Simulation summary

At the PBEsol level, neutral Mg(Rh) (next to 4 In and 4 Mg) in Mg2Rh3In (Cmmm) (calculated in a cell of 54 atoms) shows a density of states N(E) averaged over approximately EF ± 0.4 eV of 0.436 states/eV per atom.